Simulation summary

r²SCAN predicts that ordered Hf0.875Zr0.125O2 in #119 has an average volume per atom of 11 Å^3/atom.